1. Cu$_{3}$SbS$_{4}$ (space group P$\bar{4}$3m, no. 215): LDA N(E) within ~0.4 eV of E$_{F}$ 0.332 states/eV per atom
2. Ge3BiGaTe6 (space group R3m): rev-vdW-DF2 N(E) within ~0.4 eV of E$_{F}$ 0.322 states/eV per atom
3. AlBa$_{3}$O$_{5}$ (space group I4/mcm, no. 140): r²SCAN N(E) within ~0.4 eV of E$_{F}$ 0.782 states/eV per atom
4. MgCaBa$_{2}$N$_{8}$ (space group C2, no. 5): optB88-vdW N(E) within ~0.4 eV of E$_{F}$ 0.526 states/eV per atom
5. VZr$_{2}$C$_{3}$ (space group P4/mmm, no. 123): GGA-PBEsol N(E) within ~0.4 eV of E$_{F}$ 0.385 states/eV per atom, G$_{Hill}$ 174.0 GPa, E$_{Hill}$ 423.3 GPa, elastic stiffness constant C$_{11}$ 468.2 GPa, elastic stiffness constant C$_{12}$ 161.0 GPa, elastic stiffness constant C$_{13}$ 109.2 GPa
6. SnAl$_{2}$Pd$_{9}$ (space group P$\bar{3}$m1, no. 164): HSE N(E) within ~0.4 eV of E$_{F}$ 0.484 states/eV per atom, G$_{Hill}$ 42.45 GPa, E$_{Hill}$ 117.5 GPa, maximum zone-centre vibrational frequency of the computational cell 230.7 1/cm, VRH Poisson's ratio 0.384, polycrystalline longitudinal sound velocity 4.662 km/s
7. Hf6MoWCo4 (space group I4/mmm): AM05 N(E) within ~0.4 eV of E$_{F}$ 0.868 states/eV per atom
8. MoNb$_{2}$CN$_{2}$ (space group Amm2, no. 38): LDA N(E) within ~0.4 eV of E$_{F}$ 0.224 states/eV per atom